crystal & space group & case & functional & remark & result \\
\hline
AgCuZnSiTe$_{4}$ & I-4 & - & EV93 & - & hole mass (harmonic mean over directions) 0.197 m_e \\
Pd3HfSe5 & R3 & - & MACE-MPA-0 (machine-learned potential) & - & energy of formation -0.4 eV/atom \\
RbKLi$_{2}$Se$_{2}$ & P4mm & (110) in-plane biaxial strain of +3% & HSE06 & - & calculated smallest direct gap 3.138 eV \\
TaAl$_{2}$W$_{3}$ & P4/mmm & - & GGA-PBEsol & without LO-TO splitting & top optical phonon 353 cm-1 \\
FrInTe$_{2}$ & P6$_{3}$/mmc & - & HSE06 & - & energy of formation -0.7 eV/atom \\
Rh$_{6}$Cu$_{3}$SnSi$_{2}$ & Immm & - & GGA-PBEsol & - & calculated band gap 0.0 eV \\
CaZn$_{4}$Se$_{5}$ & I-4m2 & - & TPSSh & - & calculated band gap 2.2 eV \\
KNO$_{2}$ & C2 & - & GAM & - & bulk modulus 19 GPa \\
HfZr$_{3}$C$_{2}$N$_{2}$ & Cmmm & - & HSE06 & - & volume 12 Å³/atom \\
HfSn$_{2}$O$_{6}$ & P-31m & uniaxial [0001] strain of -1.2% & LC-ωPBE & - & calculated smallest direct gap 10.61 eV; energy relative to the unstrained cell 0.923 meV/atom; uniaxial stress, positive in tension -2.036 GPa \\
Mg$_{3}$Hf$_{3}$Ir$_{3}$In$_{2}$Ga & Imm2 & - & r2SCAN+rVV10 & - & energy of mixing from MgHfIrIn and MgHfIrGa in the F-43m structure 2.600 meV/atom \\
HfIrCu & Cmcm & +1.6% biaxial strain in (010), no Poisson relaxation & HSE12+SOC & - & calculated band gap 0.0 eV \\
Si7C & I-42m & - & HSE06 & - & calculated band gap 1.0 eV \\
B$_{2}$CTe & I-42d & - & LDA & doubtful: the gap is so narrow that the bands may be crossed or inverted & calculated smallest direct gap 0.133 eV \\
ordered HgS$_{0.25}$Se$_{0.75}$ & Cm & - & LDA & - & calculated band gap 0.0 eV \\
Ba$_{2}$MgIn$_{3}$ & Cm & - & HISS & - & volume 33 Å³/atom \\
rhombohedral ordered CdS0.25Se0.25Te0.5 & R3m & - & DSH+SOC & - & calculated band gap 0.9 eV \\
Zr$_{4}$PtGe & I422 & - & GGA-PBEsol & - & bulk modulus 136 GPa \\
Ba2HfSe4 & I4/mmm & +1% biaxial strain in the (001) plane & r²SCAN & - & energy relative to the unstrained cell 2.157 meV/atom; mean in-plane stress, positive in tension 1.080 GPa \\
GaAlAsSb & P3m1 & - & r²SCAN & - & lattice constant a 4.181 Å; lattice constant c 20.52 Å; density 4.704 g/cm³; mean distance to the nearest neighbour 2.527 Å \\
WMo3Se8 & P-6m2 & +0.75% uniaxial strain along [11-20] & r2SCAN+D3(BJ) & - & energy relative to the unstrained cell 0.627 meV/atom; uniaxial stress, positive in tension 1.298 GPa \\
Y$_{2}$InAlN$_{4}$ & P3m1 & - & MGGAC & - & mean electron mass 0.21 m_e \\
SrYAgSe3 & Cmcm & - & HSE06 & - & calculated smallest direct gap 2.397 eV \\
TaWSe3Te & P3m1 & +1.5% biaxial strain in the (0001) plane & TASK & - & density of states within about 0.2 eV of the Fermi level 0.422 states/eV per atom \\